DFT results

Within HSE, the (001) surface of CaRuO4 (Pbcn) (ending in O over O, from the bulk band edges) is found to have an electron affinity of 5.28 eV.
Within r2SCAN+U, rhombohedral Ca4MnF10(10-11) (R-3m, No. 166) (top layer F, then F, Ca, F, Ca, F, F and Mn, from the bulk band edges) is found to have an ionization potential of 7.49 eV.
Within r2SCAN with HSE06 band edges, a Te monovacancy (V(Te)) in monoclinic YCuTeS (P2_1/c, No. 14) (remark: further charges may be stable) is found to have a transition level above valence band (+2/0) of 0.60 eV and a transition level below conduction band (+2/0) of 0.54 eV.
Within r2SCAN with HSE06 band edges, antisite Si on the Se sublattice (Si(Se)) in tetragonal Ga2SiSe (I-42d, No. 122) is found to have a transition level above valence band (0/-1) of 0.23 eV, a transition level below conduction band (0/-1) of 1.53 eV, a transition level above valence band (-1/-2) of 0.53 eV and a transition level below conduction band (-1/-2) of 1.22 eV.
Within r²SCAN, hexagonal ScAuSi(10-10) (P-6m2, No. 187) (top layer Si, then Sc and, on the other side, top layer Au, then Sc) is found to have a mean surface energy of 1.89 J/m² and a mean tensile surface stress averaged over directions of 2.8 N/m.
Within r²SCAN, an O–H defect pair (O(S)–H(i)) in 2H-WS2 is found to have a transition level above valence band (+1/0) of 0.95 eV.
Within HSE, orthorhombic CaTaO2N(110) (Pmc2_1, No. 26) (top layer O (out of Ca2ON), then Ta, ON, Ca2N (out of Ca2ON) and O, from the bulk band edges) is found to have an ionization potential of 4.33 eV.
Within r2SCAN+rVV10 with HSE06 band edges, a Bi monovacancy (V(Bi)) in monoclinic BiIn2GaS6 (P2_1/m, No. 11) is found to have a zero phonon line (electron capture at charge -2) of 1.57 eV, a relaxation energy (electron capture at charge -2) of 0.79 eV, a mean phonon energy (electron capture at charge -2) of 23 meV, a lower bound on the Huang Rhys factor (electron capture at charge -2) of 33.8, a classical barrier to nonradiative capture (electron capture at charge -2) of 0.19 eV and an emission peak if radiative (electron capture at charge -2) of 0.78 eV.
Within HSE, orthorhombic SrCaMgSbP(100) (Cmc2_1, No. 36) (top layer SrCaMgSbP, then SrCaMgSbP, from the bulk band edges) is found to have an ionization potential of 3.95 eV.
A vanadium-on-Sr substitution in tetragonal Ba4SrO5 (I4/m, No. 87) was studied in HSE (remark: further charges may be stable), where its transition level above valence band (+3/+2) equals 0.48 eV, its transition level below conduction band (+3/+2) equals 3.01 eV, its transition level above valence band (+2/+1) equals 3.09 eV and its transition level below conduction band (+2/+1) equals 0.40 eV.
Within r²SCAN, double perovskite Sr2CaMoO6(010) (top layer O, then O and Sr) is found to have an outer atoms move out from slab middle (O) of -0.37 Å.
The (102) surface of BaYFe2O5 (P4/mmm) (ending in half a plane of O over O and O, from the bulk band edges) was studied in HSE, where its electron affinity equals 2.56 eV.